Formula; System; Method; Remark; Transition-state energy referenced to the vapor-phase reactant [eV]
the reaction N2H4* → 2 NH2* on Mo(110) precovered with 6.2 Br per nm²; 1.12 nm² cell; optB88-vdW//rev-vdW-DF2; "the same calculation in rev-vdW-DF2 missed its lab check on clean surfaces' barriers; any barrier to entering the layer is left out"; -1.05
reaction Ru(acac)3* → Ru(acac)2* + acac* on Ru(0001) precovered with 0.6 acac per nm²; 1.59 nm² cell, acac: acetylacetonate; r2SCAN+rVV10//rev-vdW-DF2; "the same calculation in rev-vdW-DF2 missed its lab check on clean surfaces' barriers; the barrier may be too high, as the path starts above the reactants' lowest state; any barrier to entering the layer is left out; DFT didn't follow the whole path"; -2.54
the reaction Rh(acac)3* → Rh(CH3C(O)CHC(CH2)O)(acac)2* + H* on Rh(111) precovered with 3.8 CO per nm²; 1.57 nm² cell, acac: acetylacetonate; optB88-vdW//rev-vdW-DF2; "the same calculation in rev-vdW-DF2 missed its lab check on clean surfaces' barriers; the barrier may be too high, as the path starts above the reactants' lowest state; any barrier to entering the layer is left out"; -2.64
reaction MoH2Cp2* → MoHCp2* + H* on Si-terminated tetragonal MoSi2(112) precovered with 15.7 Si per nm²; simulation cell of 1.65 nm² in the surface plane; RPBE//rev-vdW-DF2; "the barrier may be far too high, as the path may not begin at the reactant's lowest pose; the search may have missed a lower arrangement of the layer; the layer is metastable"; 0.76